DFT results

When an O atom (bonded to 1 In, 1 Ga and 1 Zn; 3.24 Å from the defect) at an O vacancy (charge +2; the missing O was bonded to 1 In, 2 Ga and 1 Zn; nearest metals In at 2.2 Å, Zn at 2.4 Å, Ga at 2.5 Å, Ga at 2.8 Å and In at 3.1 Å) in amorphous InGaZnO₄ quenched at 3 K/ps is calculated with DFT (r2SCAN) (remark: not checked against measurements; a learned potential made the glass; without the cell's charged background, about 0.2 eV higher per unit of positive charge; with the core hole its sign may differ), the initial-state O 1s binding-energy shift (relative to its element's mean in the defect-free film) is -0.02 eV and the initial-state O 1s binding-energy shift (relative to the same atom without the defect) is 0.21 eV. We ran DFT (r2SCAN) on an O atom (bonded to 1 In, 1 Ga and 1 Zn; 3.00 Å from the defect) at an O vacancy holding one H (charge +1; as H on metal; the missing O was bonded to 1 Ga and 2 Zn; nearest metals Zn at 1.7 Å, Zn at 1.8 Å, Ga at 2.6 Å, Zn at 3.1 Å and Ga at 3.2 Å) in amorphous In-Ga-Zn oxide (In:Ga:Zn = 1:1:2) (remark: not checked against measurements; a learned potential made the glass; without the cell's charged background, about 0.2 eV higher per unit of positive charge; with the core hole its sign may differ) and found that its initial-state O 1s binding-energy shift (relative to its element's mean in the defect-free film) is -0.38 eV and its initial-state O 1s binding-energy shift (relative to the same atom without the defect) is 0.10 eV.